Simulation summary

Formula & Symmetry & Method & Result \\
\hline
La2Bi & I4/mmm & r2SCAN+rVV10 & density 7.96 g/cm³; cohesive energy E$_c$ 4.60 eV per atom; electronic density of states at the Fermi level N(E$_F$) 0.787 per eV per atom \\
Sm$_2$YAu$_3$Sb$_4$ & I$\bar{4}$2d, no. 122 & r2SCAN & density 9.84 g/cm³; energy relative to competing phases 1 meV per atom \\
KCa$_2$La$_2$Fe$_2$TiSbO$_{12}$ & P$\bar{1}$, no. 2 & r2SCAN & density 5.03 g/cm³; energy relative to competing phases 27 meV per atom; cohesive energy E$_c$ 5.78 eV per atom \\
Sc2C & R-3m & r2SCAN & density 3.18 g/cm³; cohesive energy E$_c$ 5.80 eV per atom; electronic density of states at the Fermi level N(E$_F$) 0.544 per eV per atom \\